{"formula": "InGaZnO4", "sg": "P2/m", "case": "Ga on Zn's site next to a vacancy of O, with its cations ordered, on the O site with 2 Ga + 2 Zn neighbours at a mean 1.99 Å, net spin 1 μB at charge +2 and 0 μB at charge +1, in a metastable form at charge +2", "xc": "r²SCAN", "remark": "one charge is never the lowest (negative U); the pair isn't bound at some charges; such energies were too low in their lab check", "vertical luminescence energy for conduction-band electron capture, initial defect charge +2 [eV]": 0.10, "optical ionization energy (vertical) for hole detrapping from charge +2 [eV]": 1.69}